Relaxed structures from a DFT study of these cases:
- bis(acetylacetonato)dicarbonylruthenium adsorbed on bare Cu(111)
- the reaction Ru(acac)2(CO)2 → Ru(acac)(CO)2* + acac* (Ru(acac)2(CO)2 = bis(acetylacetonato)dicarbonylruthenium) on bare Cu(111)
- the reaction Ru(acac)2(CO)2 → C12H13O6Ru* + H* (by C-H scission; Ru(acac)2(CO)2 = bis(acetylacetonato)dicarbonylruthenium) on bare Cu(111)

They can include metastable forms and reference structures, such as a clean host or a free molecule. Learned potentials proposed many of the starting structures, and made any amorphous part.

A slab (C12Cu108H14O6Ru), relaxed in r2SCAN+rVV10 with the first 54 atoms held:
141
Lattice="13.0813 0 0 -6.5407 11.3288 0 0 0 30" pbc="T T F"
Cu 2.907 0 6
Cu 7.267 0 6
Cu 11.628 0 6
Cu 0.727 1.259 6
Cu 5.087 1.259 6
Cu 9.448 1.259 6
Cu -1.454 2.518 6
Cu 2.907 2.518 6
Cu 7.267 2.518 6
Cu 0.727 3.776 6
Cu 5.087 3.776 6
Cu 9.448 3.776 6
Cu -1.454 5.035 6
Cu 2.907 5.035 6
Cu 7.267 5.035 6
Cu -3.634 6.294 6
Cu 0.727 6.294 6
Cu 5.087 6.294 6
Cu -1.454 7.552 6
Cu 2.907 7.552 6
Cu 7.267 7.552 6
Cu -3.634 8.811 6
Cu 0.727 8.811 6
Cu 5.087 8.811 6
Cu -5.814 10.07 6
Cu -1.454 10.07 6
Cu 2.907 10.07 6
Cu 1.454 0 8.056
Cu 5.814 0 8.056
Cu 10.174 0 8.056
Cu -0.727 1.259 8.056
Cu 3.634 1.259 8.056
Cu 7.994 1.259 8.056
Cu 1.454 2.518 8.056
Cu 5.814 2.518 8.056
Cu 10.174 2.518 8.056
Cu -0.727 3.776 8.056
Cu 3.634 3.776 8.056
Cu 7.994 3.776 8.056
Cu -2.907 5.035 8.056
Cu 1.454 5.035 8.056
Cu 5.814 5.035 8.056
Cu -0.727 6.294 8.056
Cu 3.634 6.294 8.056
Cu 7.994 6.294 8.056
Cu -2.907 7.552 8.056
Cu 1.454 7.552 8.056
Cu 5.814 7.552 8.056
Cu -5.087 8.811 8.056
Cu -0.727 8.811 8.056
Cu 3.634 8.811 8.056
Cu -2.907 10.07 8.056
Cu 1.454 10.07 8.056
Cu 5.814 10.07 8.056
Cu 13.075 0.005 10.087
Cu 2.181 1.258 10.088
Cu 6.54 1.255 10.097
Cu 10.891 1.254 10.085
Cu -0.003 2.523 10.093
Cu 4.361 2.517 10.093
Cu 8.718 2.516 10.091
Cu -2.181 3.788 10.117
Cu 2.179 3.778 10.096
Cu 6.543 3.772 10.093
Cu -0.013 5.033 10.119
Cu 4.368 5.031 10.091
Cu 8.733 5.055 10.125
Cu -2.173 6.285 10.147
Cu 2.19 6.293 10.083
Cu 6.542 6.29 10.085
Cu -4.344 7.551 10.129
Cu -0.003 7.557 10.095
Cu 4.367 7.55 10.09
Cu -2.186 8.816 10.099
Cu 2.176 8.811 10.096
Cu 6.541 8.811 10.089
Cu -4.362 10.064 10.1
Cu -0.021 10.066 10.127
Cu 4.358 10.068 10.095
Cu -2.174 11.315 10.116
Cu 2.175 11.323 10.092
Cu 2.895 0.035 12.112
Cu 7.266 0.005 12.134
Cu 9.436 1.247 12.132
Cu 0.724 1.253 12.123
Cu 5.089 1.266 12.126
Cu 2.916 2.519 12.136
Cu 7.256 2.513 12.135
Cu 11.619 2.47 12.094
Cu 9.413 3.742 12.119
Cu 0.758 3.752 12.13
Cu 5.087 3.775 12.136
Cu 2.92 5.031 12.119
Cu 7.243 5.03 12.12
Cu 0.764 6.308 12.083
Cu 5.083 6.291 12.133
Cu -1.426 7.601 12.109
Cu 2.928 7.557 12.116
Cu 7.235 7.55 12.105
Cu 0.764 8.831 12.141
Cu 5.078 8.811 12.134
Cu 2.91 10.074 12.138
Cu 7.237 10.08 12.105
Cu 5.076 11.321 12.132
Cu -1.445 5.017 12.207
Cu 9.438 6.297 12.214
Cu -3.647 8.851 12.17
Cu -1.47 10.065 12.249
O -1.047 4.499 14.108
O -3.058 6.453 14.208
H 1.364 5.631 14.538
O -0.448 7.606 14.542
Ru -2.36 8.507 14.483
C -4.047 9.265 14.594
H 7.449 6.278 14.772
C -1.609 10.166 14.769
H 11.835 1.908 14.911
H 2.09 7.204 14.853
O -5.053 9.72 14.934
C -1.776 3.956 14.99
C 9.448 5.629 15.037
O -1.175 11.157 15.171
C 1.444 6.433 15.284
C 10.021 4.414 15.379
C 0.081 6.995 15.534
C -1.22 2.726 15.644
C 8.129 6.042 15.601
H -0.17 2.89 15.888
H 9.474 3.794 16.076
H 7.68 5.266 16.22
H 1.902 6.028 16.185
H 8.252 6.957 16.185
H 11.306 2.422 16.529
O -2.562 7.973 16.523
C -0.496 6.818 16.792
C -1.742 7.292 17.213
H 0.087 6.27 17.519
H -3.071 6.307 18.54
C -2.214 6.982 18.606
H -2.561 7.897 19.085
H -1.441 6.515 19.212

A slab (C12Cu108H14O6Ru), relaxed in r2SCAN+rVV10 with the first 54 atoms held:
141
Lattice="13.0813 0 0 -6.5407 11.3288 0 0 0 30" pbc="T T F"
Cu 2.907 0 6
Cu 7.267 0 6
Cu 11.628 0 6
Cu 0.727 1.259 6
Cu 5.087 1.259 6
Cu 9.448 1.259 6
Cu -1.454 2.518 6
Cu 2.907 2.518 6
Cu 7.267 2.518 6
Cu 0.727 3.776 6
Cu 5.087 3.776 6
Cu 9.448 3.776 6
Cu -1.454 5.035 6
Cu 2.907 5.035 6
Cu 7.267 5.035 6
Cu -3.634 6.294 6
Cu 0.727 6.294 6
Cu 5.087 6.294 6
Cu -1.454 7.552 6
Cu 2.907 7.552 6
Cu 7.267 7.552 6
Cu -3.634 8.811 6
Cu 0.727 8.811 6
Cu 5.087 8.811 6
Cu -5.814 10.07 6
Cu -1.454 10.07 6
Cu 2.907 10.07 6
Cu 1.454 0 8.056
Cu 5.814 0 8.056
Cu 10.174 0 8.056
Cu -0.727 1.259 8.056
Cu 3.634 1.259 8.056
Cu 7.994 1.259 8.056
Cu 1.454 2.518 8.056
Cu 5.814 2.518 8.056
Cu 10.174 2.518 8.056
Cu -0.727 3.776 8.056
Cu 3.634 3.776 8.056
Cu 7.994 3.776 8.056
Cu -2.907 5.035 8.056
Cu 1.454 5.035 8.056
Cu 5.814 5.035 8.056
Cu -0.727 6.294 8.056
Cu 3.634 6.294 8.056
Cu 7.994 6.294 8.056
Cu -2.907 7.552 8.056
Cu 1.454 7.552 8.056
Cu 5.814 7.552 8.056
Cu -5.087 8.811 8.056
Cu -0.727 8.811 8.056
Cu 3.634 8.811 8.056
Cu -2.907 10.07 8.056
Cu 1.454 10.07 8.056
Cu 5.814 10.07 8.056
Cu 8.72 -0.001 10.097
Cu 2.185 1.251 10.1
Cu 6.539 1.251 10.091
Cu 10.9 1.257 10.094
Cu -0.002 2.521 10.082
Cu 4.362 2.51 10.086
Cu 8.721 2.515 10.094
Cu -2.178 3.78 10.088
Cu 2.181 3.774 10.09
Cu 6.537 3.769 10.084
Cu -0.001 5.039 10.092
Cu 4.362 5.037 10.102
Cu 8.725 5.035 10.088
Cu -2.178 6.296 10.094
Cu 2.18 6.291 10.097
Cu 6.538 6.306 10.125
Cu 4.36 7.549 10.102
Cu 8.709 7.55 10.118
Cu 0.001 7.552 10.097
Cu -2.183 8.809 10.095
Cu 2.179 8.811 10.093
Cu 6.55 8.809 10.146
Cu -4.373 10.07 10.134
Cu 0.001 10.067 10.094
Cu 4.358 10.066 10.094
Cu -2.183 11.323 10.101
Cu 6.54 11.312 10.113
Cu 11.605 0.001 12.125
Cu 0.722 1.276 12.081
Cu 5.093 1.259 12.134
Cu 9.442 1.255 12.138
Cu 2.916 2.525 12.118
Cu 7.267 2.498 12.118
Cu 11.62 2.52 12.116
Cu 0.726 3.787 12.117
Cu 5.08 3.765 12.117
Cu 9.456 3.765 12.118
Cu -1.45 5.031 12.136
Cu 2.897 5.03 12.137
Cu 7.273 5.009 12.082
Cu -3.616 6.281 12.126
Cu 0.724 6.293 12.139
Cu -1.447 7.547 12.133
Cu 2.891 7.55 12.128
Cu -3.616 8.803 12.133
Cu 0.724 8.808 12.134
Cu 5.063 8.812 12.131
Cu -1.445 10.065 12.126
Cu 2.895 10.068 12.134
Cu 0.725 11.323 12.137
Cu 2.924 0.001 12.162
Cu 5.065 6.29 12.16
Cu 7.28 7.547 12.23
Cu 7.253 10.068 12.237
H 0.149 1.493 14.29
H 7.833 4.785 14.293
O 7.315 7.25 14.707
O -5.858 10.359 14.695
H 1.728 2.136 14.854
H 6.249 4.151 14.85
C 6.46 6.306 14.949
C -5.009 11.309 14.942
C 0.974 1.362 15.001
C 7.008 4.919 15.003
H -1.099 10.473 15.04
H 2.553 7.151 15.056
H -1.359 8.713 15.069
H 2.82 8.91 15.063
H 3.546 0.617 15.198
H 4.443 5.678 15.2
C 5.111 6.53 15.214
C -3.659 11.09 15.209
C 4.556 7.784 15.544
C -3.1 9.838 15.537
C 3.071 7.968 15.556
C -1.614 9.66 15.551
O -3.765 8.825 15.922
O 5.224 8.795 15.931
H 0.534 1.486 16
H 7.444 4.787 16.002
Ru 7.27 8.809 16.124
H 2.73 8.041 16.593
H -1.272 9.602 16.588
C 7.206 10.098 17.448
C 7.341 7.525 17.451
O 7.407 6.754 18.299
O -5.94 10.868 18.296

A slab (C12Cu108H14O6Ru), relaxed in r2SCAN+rVV10 with the first 54 atoms held:
141
Lattice="13.0813 0 0 -6.5407 11.3288 0 0 0 30" pbc="T T F"
Cu 2.907 0 6
Cu 7.267 0 6
Cu 11.628 0 6
Cu 0.727 1.259 6
Cu 5.087 1.259 6
Cu 9.448 1.259 6
Cu -1.454 2.518 6
Cu 2.907 2.518 6
Cu 7.267 2.518 6
Cu 0.727 3.776 6
Cu 5.087 3.776 6
Cu 9.448 3.776 6
Cu -1.454 5.035 6
Cu 2.907 5.035 6
Cu 7.267 5.035 6
Cu -3.634 6.294 6
Cu 0.727 6.294 6
Cu 5.087 6.294 6
Cu -1.454 7.552 6
Cu 2.907 7.552 6
Cu 7.267 7.552 6
Cu -3.634 8.811 6
Cu 0.727 8.811 6
Cu 5.087 8.811 6
Cu -5.814 10.07 6
Cu -1.454 10.07 6
Cu 2.907 10.07 6
Cu 1.454 0 8.056
Cu 5.814 0 8.056
Cu 10.174 0 8.056
Cu -0.727 1.259 8.056
Cu 3.634 1.259 8.056
Cu 7.994 1.259 8.056
Cu 1.454 2.518 8.056
Cu 5.814 2.518 8.056
Cu 10.174 2.518 8.056
Cu -0.727 3.776 8.056
Cu 3.634 3.776 8.056
Cu 7.994 3.776 8.056
Cu -2.907 5.035 8.056
Cu 1.454 5.035 8.056
Cu 5.814 5.035 8.056
Cu -0.727 6.294 8.056
Cu 3.634 6.294 8.056
Cu 7.994 6.294 8.056
Cu -2.907 7.552 8.056
Cu 1.454 7.552 8.056
Cu 5.814 7.552 8.056
Cu -5.087 8.811 8.056
Cu -0.727 8.811 8.056
Cu 3.634 8.811 8.056
Cu -2.907 10.07 8.056
Cu 1.454 10.07 8.056
Cu 5.814 10.07 8.056
Cu 0 -0.001 10.102
Cu 2.181 1.257 10.099
Cu 6.536 1.253 10.096
Cu 10.903 1.262 10.111
Cu -0.001 2.516 10.107
Cu 4.358 2.513 10.098
Cu 8.72 2.514 10.096
Cu -2.173 3.771 10.104
Cu 2.179 3.773 10.097
Cu 6.537 3.776 10.091
Cu 0.002 5.033 10.097
Cu 4.355 5.03 10.093
Cu 8.722 5.037 10.089
Cu -2.178 6.291 10.097
Cu 2.18 6.295 10.107
Cu 6.539 6.296 10.087
Cu 0 7.549 10.1
Cu -4.356 7.553 10.092
Cu 4.353 7.556 10.108
Cu -2.18 8.809 10.1
Cu 2.179 8.808 10.108
Cu 6.539 8.814 10.097
Cu -4.36 10.069 10.1
Cu -0.003 10.066 10.098
Cu 4.355 10.075 10.102
Cu -2.182 11.326 10.099
Cu 2.175 11.325 10.1
Cu 9.442 1.244 12.129
Cu 0.732 1.256 12.137
Cu 5.082 1.255 12.14
Cu 2.906 2.516 12.138
Cu 7.255 2.513 12.112
Cu 0.729 3.778 12.139
Cu 5.083 3.771 12.133
Cu 9.448 3.781 12.106
Cu -1.45 5.037 12.136
Cu 2.903 5.029 12.136
Cu 7.265 5.033 12.113
Cu -3.633 6.294 12.132
Cu 0.722 6.289 12.14
Cu 5.083 6.284 12.107
Cu -1.457 7.549 12.139
Cu 7.274 7.552 12.112
Cu -3.633 8.809 12.139
Cu 0.717 8.809 12.136
Cu 5.089 8.822 12.127
Cu -5.808 10.07 12.141
Cu -1.458 10.066 12.139
Cu 2.9 10.069 12.144
Cu -3.633 11.326 12.139
Cu 0.716 11.323 12.14
Cu 5.093 11.326 12.142
Cu -1.448 2.514 12.173
Cu 2.896 7.552 12.169
H 8.239 2.674 14.535
H 6.202 7.42 14.514
H 9.508 3.943 14.63
H 4.941 6.15 14.666
H 1.366 1.167 15.028
H 0.024 8.911 15.011
C 9.114 3.029 15.084
C 5.342 7.073 15.092
O 9.694 0.75 15.208
C 10.141 1.946 15.208
H -1.317 3.325 15.171
H 2.694 6.773 15.201
C 4.314 8.154 15.22
O 4.76 9.352 15.211
H 0.959 2.866 15.32
C 11.488 2.297 15.371
H 0.416 7.225 15.379
C 2.97 7.802 15.395
C 0.856 1.854 15.711
C 0.52 8.25 15.73
C -0.579 1.436 15.822
C 1.955 8.667 15.842
H 8.784 3.279 16.1
H 5.701 6.847 16.103
O 12.326 0.303 16.376
O 2.133 9.803 16.387
Ru 3.959 10.718 16.59
H 1.347 1.768 16.681
H 0.016 8.381 16.688
C 9.877 0.538 17.899
C 4.585 9.575 17.902
O 9.489 1.24 18.719
O 4.975 8.876 18.724

A slab (C12Cu108H14O6Ru), relaxed in r2SCAN+rVV10 with the first 54 atoms held:
141
Lattice="13.0813 0 0 -6.5407 11.3288 0 0 0 30" pbc="T T F"
Cu 2.907 0 6
Cu 7.267 0 6
Cu 11.628 0 6
Cu 0.727 1.259 6
Cu 5.087 1.259 6
Cu 9.448 1.259 6
Cu -1.454 2.518 6
Cu 2.907 2.518 6
Cu 7.267 2.518 6
Cu 0.727 3.776 6
Cu 5.087 3.776 6
Cu 9.448 3.776 6
Cu -1.454 5.035 6
Cu 2.907 5.035 6
Cu 7.267 5.035 6
Cu -3.634 6.294 6
Cu 0.727 6.294 6
Cu 5.087 6.294 6
Cu -1.454 7.552 6
Cu 2.907 7.552 6
Cu 7.267 7.552 6
Cu -3.634 8.811 6
Cu 0.727 8.811 6
Cu 5.087 8.811 6
Cu -5.814 10.07 6
Cu -1.454 10.07 6
Cu 2.907 10.07 6
Cu 1.454 0 8.056
Cu 5.814 0 8.056
Cu 10.174 0 8.056
Cu -0.727 1.259 8.056
Cu 3.634 1.259 8.056
Cu 7.994 1.259 8.056
Cu 1.454 2.518 8.056
Cu 5.814 2.518 8.056
Cu 10.174 2.518 8.056
Cu -0.727 3.776 8.056
Cu 3.634 3.776 8.056
Cu 7.994 3.776 8.056
Cu -2.907 5.035 8.056
Cu 1.454 5.035 8.056
Cu 5.814 5.035 8.056
Cu -0.727 6.294 8.056
Cu 3.634 6.294 8.056
Cu 7.994 6.294 8.056
Cu -2.907 7.552 8.056
Cu 1.454 7.552 8.056
Cu 5.814 7.552 8.056
Cu -5.087 8.811 8.056
Cu -0.727 8.811 8.056
Cu 3.634 8.811 8.056
Cu -2.907 10.07 8.056
Cu 1.454 10.07 8.056
Cu 5.814 10.07 8.056
Cu 8.724 0.001 10.104
Cu 2.181 1.257 10.099
Cu 6.538 1.254 10.089
Cu 10.901 1.253 10.105
Cu 0 2.513 10.094
Cu 4.36 2.517 10.095
Cu 8.729 2.517 10.119
Cu 2.183 3.775 10.096
Cu 6.54 3.78 10.092
Cu 10.896 3.77 10.106
Cu 0 5.033 10.096
Cu 4.361 5.039 10.093
Cu 8.723 5.031 10.113
Cu -2.184 6.295 10.099
Cu 2.181 6.294 10.1
Cu 6.54 6.297 10.097
Cu -0.002 7.551 10.1
Cu 4.36 7.554 10.099
Cu 8.719 7.551 10.102
Cu -2.185 8.812 10.097
Cu 2.179 8.811 10.098
Cu 6.539 8.811 10.1
Cu -4.363 10.069 10.1
Cu -0.004 10.065 10.093
Cu 4.36 10.068 10.1
Cu -6.54 11.327 10.099
Cu -2.184 11.324 10.095
Cu 0.728 1.252 12.139
Cu 5.076 1.251 12.121
Cu -1.444 2.513 12.133
Cu 2.907 2.513 12.138
Cu 7.253 2.515 12.098
Cu 0.732 3.762 12.118
Cu 5.078 3.778 12.124
Cu -1.463 5.032 12.112
Cu 2.909 5.032 12.129
Cu 7.258 5.043 12.129
Cu -3.636 6.303 12.149
Cu 0.729 6.297 12.126
Cu 5.085 6.295 12.139
Cu -1.46 7.559 12.128
Cu 2.908 7.552 12.137
Cu 7.264 7.554 12.14
Cu -3.637 8.814 12.142
Cu 0.726 8.812 12.137
Cu 5.087 8.808 12.142
Cu -1.456 10.069 12.137
Cu 2.908 10.061 12.138
Cu 7.267 10.066 12.141
Cu -3.637 11.325 12.139
Cu 0.724 11.319 12.117
Cu 5.094 11.318 12.138
Cu 9.461 1.246 12.164
Cu 9.449 3.786 12.182
H 6.989 2.934 14.345
O 0.042 5.516 14.734
H 7.202 1.202 14.777
C 7.474 2.227 15.029
O 9.331 3.672 14.973
H 7.58 7.308 14.963
H 12.826 0.365 15.134
C 8.951 2.452 15.082
H 9.383 0.375 15.194
C -0.899 5.034 15.192
C 9.802 1.368 15.301
H 4.886 10.662 15.476
C 11.974 0.215 15.805
C 11.126 1.451 15.777
H -4.448 8.338 15.92
H 7.081 2.457 16.027
C 7.923 7.514 15.986
O -3.298 6.117 16.051
O -1.394 2.489 16.247
Ru -2.263 4.369 16.257
C 8.605 6.283 16.504
H 7.062 7.797 16.588
H 12.375 0.062 16.809
C 7.919 5.443 17.394
O 9.448 3.625 17.63
C -1.223 4.965 17.665
H 6.943 5.78 17.711
C 8.363 4.228 17.923
O -0.6 5.327 18.556
H 7.465 2.456 18.698
C 7.515 3.519 18.94
H 6.513 3.935 19.008
H 7.997 3.599 19.918

A slab (C12Cu108H14O6Ru), relaxed in r2SCAN+rVV10 with the first 54 atoms held:
141
Lattice="13.0813 0 0 -6.5407 11.3288 0 0 0 30" pbc="T T F"
Cu 2.907 0 6
Cu 7.267 0 6
Cu 11.628 0 6
Cu 0.727 1.259 6
Cu 5.087 1.259 6
Cu 9.448 1.259 6
Cu -1.454 2.518 6
Cu 2.907 2.518 6
Cu 7.267 2.518 6
Cu 0.727 3.776 6
Cu 5.087 3.776 6
Cu 9.448 3.776 6
Cu -1.454 5.035 6
Cu 2.907 5.035 6
Cu 7.267 5.035 6
Cu -3.634 6.294 6
Cu 0.727 6.294 6
Cu 5.087 6.294 6
Cu -1.454 7.552 6
Cu 2.907 7.552 6
Cu 7.267 7.552 6
Cu -3.634 8.811 6
Cu 0.727 8.811 6
Cu 5.087 8.811 6
Cu -5.814 10.07 6
Cu -1.454 10.07 6
Cu 2.907 10.07 6
Cu 1.454 0 8.056
Cu 5.814 0 8.056
Cu 10.174 0 8.056
Cu -0.727 1.259 8.056
Cu 3.634 1.259 8.056
Cu 7.994 1.259 8.056
Cu 1.454 2.518 8.056
Cu 5.814 2.518 8.056
Cu 10.174 2.518 8.056
Cu -0.727 3.776 8.056
Cu 3.634 3.776 8.056
Cu 7.994 3.776 8.056
Cu -2.907 5.035 8.056
Cu 1.454 5.035 8.056
Cu 5.814 5.035 8.056
Cu -0.727 6.294 8.056
Cu 3.634 6.294 8.056
Cu 7.994 6.294 8.056
Cu -2.907 7.552 8.056
Cu 1.454 7.552 8.056
Cu 5.814 7.552 8.056
Cu -5.087 8.811 8.056
Cu -0.727 8.811 8.056
Cu 3.634 8.811 8.056
Cu -2.907 10.07 8.056
Cu 1.454 10.07 8.056
Cu 5.814 10.07 8.056
Cu -0.002 0.001 10.106
Cu 4.361 0 10.089
Cu 2.173 1.261 10.106
Cu 6.545 1.256 10.095
Cu 10.901 1.256 10.102
Cu 0 2.517 10.114
Cu 4.358 2.519 10.096
Cu 8.719 2.512 10.098
Cu 2.176 3.78 10.103
Cu 6.54 3.773 10.1
Cu 10.899 3.77 10.096
Cu 0.005 5.037 10.11
Cu 4.36 5.034 10.1
Cu 8.718 5.028 10.095
Cu -2.182 6.291 10.092
Cu 2.181 6.294 10.108
Cu 6.539 6.291 10.1
Cu 0.005 7.549 10.103
Cu 4.361 7.55 10.1
Cu 8.716 7.55 10.093
Cu -2.184 8.812 10.089
Cu 2.183 8.81 10.1
Cu 6.537 8.808 10.098
Cu -4.367 10.068 10.091
Cu 0.003 10.069 10.094
Cu 4.36 10.068 10.1
Cu 2.182 11.326 10.1
Cu 5.093 1.259 12.113
Cu 9.444 1.254 12.14
Cu 2.905 2.525 12.127
Cu 7.267 2.514 12.139
Cu 11.62 2.511 12.144
Cu 5.088 3.777 12.138
Cu 9.442 3.77 12.134
Cu -1.457 5.022 12.115
Cu 2.911 5.036 12.143
Cu 7.264 5.032 12.139
Cu 5.087 6.293 12.139
Cu 9.435 6.289 12.113
Cu 7.264 7.55 12.141
Cu -1.456 7.559 12.106
Cu 2.912 7.556 12.141
Cu -3.639 8.807 12.123
Cu 0.73 8.816 12.135
Cu 5.087 8.809 12.141
Cu -1.449 10.065 12.122
Cu 2.906 10.068 12.142
Cu 7.263 10.061 12.134
Cu -3.635 11.317 12.105
Cu 0.727 11.326 12.139
Cu 5.079 11.323 12.141
Cu 0.718 1.249 12.168
Cu 0.726 3.774 12.156
Cu 0.734 6.298 12.167
H 3.979 1.371 14.527
H -2.386 5.919 14.499
H -1.637 7.547 14.625
H -3.356 11.09 14.598
C 3.288 0.735 15.085
C -1.715 6.556 15.081
H 3.939 6.609 15.147
H 0.682 7.728 15.136
H -5.671 10.945 15.134
H 10.71 0.78 15.211
C 1.976 1.427 15.294
C -0.387 5.893 15.278
H 2.966 8.081 15.311
H 5.126 10.622 15.339
C 0.811 0.659 15.419
O 2.031 2.696 15.395
O -0.414 4.621 15.367
C 0.762 6.683 15.409
C 11.448 0.247 15.818
C 3.206 7.125 15.775
C -0.412 1.108 15.946
C 1.998 6.248 15.918
H 3.729 0.567 16.075
H -2.167 6.677 16.073
O 2.206 5.164 16.55
O -0.599 2.193 16.583
H 11.003 0.085 16.801
Ru 0.808 3.676 16.776
H 3.67 7.282 16.751
C 1.787 2.824 18.098
C -0.177 4.565 18.068
O 2.391 2.3 18.919
O -0.787 5.116 18.867

A slab (C12Cu108H14O6Ru), relaxed in r2SCAN+rVV10 with the first 54 atoms held:
141
Lattice="13.0813 0 0 -6.5407 11.3288 0 0 0 30" pbc="T T F"
Cu 2.907 0 6
Cu 7.267 0 6
Cu 11.628 0 6
Cu 0.727 1.259 6
Cu 5.087 1.259 6
Cu 9.448 1.259 6
Cu -1.454 2.518 6
Cu 2.907 2.518 6
Cu 7.267 2.518 6
Cu 0.727 3.776 6
Cu 5.087 3.776 6
Cu 9.448 3.776 6
Cu -1.454 5.035 6
Cu 2.907 5.035 6
Cu 7.267 5.035 6
Cu -3.634 6.294 6
Cu 0.727 6.294 6
Cu 5.087 6.294 6
Cu -1.454 7.552 6
Cu 2.907 7.552 6
Cu 7.267 7.552 6
Cu -3.634 8.811 6
Cu 0.727 8.811 6
Cu 5.087 8.811 6
Cu -5.814 10.07 6
Cu -1.454 10.07 6
Cu 2.907 10.07 6
Cu 1.454 0 8.056
Cu 5.814 0 8.056
Cu 10.174 0 8.056
Cu -0.727 1.259 8.056
Cu 3.634 1.259 8.056
Cu 7.994 1.259 8.056
Cu 1.454 2.518 8.056
Cu 5.814 2.518 8.056
Cu 10.174 2.518 8.056
Cu -0.727 3.776 8.056
Cu 3.634 3.776 8.056
Cu 7.994 3.776 8.056
Cu -2.907 5.035 8.056
Cu 1.454 5.035 8.056
Cu 5.814 5.035 8.056
Cu -0.727 6.294 8.056
Cu 3.634 6.294 8.056
Cu 7.994 6.294 8.056
Cu -2.907 7.552 8.056
Cu 1.454 7.552 8.056
Cu 5.814 7.552 8.056
Cu -5.087 8.811 8.056
Cu -0.727 8.811 8.056
Cu 3.634 8.811 8.056
Cu -2.907 10.07 8.056
Cu 1.454 10.07 8.056
Cu 5.814 10.07 8.056
Cu 4.36 0.001 10.099
Cu 13.08 -0.001 10.094
Cu 2.179 1.258 10.1
Cu 6.539 1.259 10.099
Cu 10.896 1.26 10.093
Cu -0.002 2.513 10.098
Cu 4.36 2.515 10.101
Cu 8.717 2.516 10.098
Cu 2.181 3.773 10.1
Cu 6.54 3.775 10.1
Cu 10.898 3.773 10.1
Cu -0.001 5.031 10.097
Cu 4.36 5.029 10.1
Cu 8.719 5.033 10.099
Cu -2.18 6.292 10.099
Cu 2.187 6.292 10.105
Cu 6.541 6.292 10.096
Cu 4.354 7.547 10.107
Cu -4.357 7.553 10.094
Cu 0 7.552 10.094
Cu -2.182 8.815 10.094
Cu 2.184 8.806 10.121
Cu 6.544 8.81 10.089
Cu -4.357 10.071 10.095
Cu 0.001 10.07 10.1
Cu 4.352 10.07 10.102
Cu 2.177 11.327 10.104
Cu 7.258 0.003 12.138
Cu 11.627 0.008 12.119
Cu 0.726 1.255 12.139
Cu 5.085 1.257 12.141
Cu 9.445 1.263 12.136
Cu 2.908 2.51 12.142
Cu 7.265 2.515 12.141
Cu 11.626 2.513 12.137
Cu 0.73 3.765 12.128
Cu 5.088 3.769 12.141
Cu 9.443 3.773 12.137
Cu -1.458 5.027 12.125
Cu 2.908 5.021 12.147
Cu 7.267 5.029 12.14
Cu 0.733 6.294 12.11
Cu 5.094 6.278 12.131
Cu 9.442 6.292 12.13
Cu 7.273 7.547 12.124
Cu -1.46 7.562 12.118
Cu -3.635 8.812 12.137
Cu 0.714 8.811 12.137
Cu 5.096 8.809 12.099
Cu -5.807 10.073 12.121
Cu -1.458 10.072 12.139
Cu -3.633 11.327 12.14
Cu 2.905 7.537 12.182
Cu 2.893 10.078 12.16
H 5.334 8.415 14.331
O -0.791 5.802 14.731
H 5.115 10.142 14.781
H 4.731 4.009 14.932
O 3.001 7.658 14.969
C 4.849 9.114 15.025
H -0.444 10.979 15.05
C 3.374 8.88 15.085
C 0.152 6.283 15.186
H 2.933 10.953 15.214
C 2.519 9.958 15.316
H 7.443 0.667 15.582
C 1.195 9.866 15.791
C 0.336 11.094 15.811
H 3.725 2.979 15.936
C 4.424 3.814 15.968
O 2.56 5.205 16.037
H 5.251 8.875 16.018
Ru 1.517 6.948 16.251
O 0.638 8.822 16.253
H 5.308 3.552 16.546
C 3.74 5.042 16.489
H -0.163 11.187 16.777
C 4.423 5.882 17.381
O 2.885 7.691 17.627
H 5.401 5.548 17.697
C 0.482 6.344 17.658
C 3.973 7.092 17.916
O -0.137 5.976 18.55
H 4.882 8.862 18.683
C 4.818 7.803 18.935
H 5.816 7.378 19.016
H 4.326 7.737 19.908
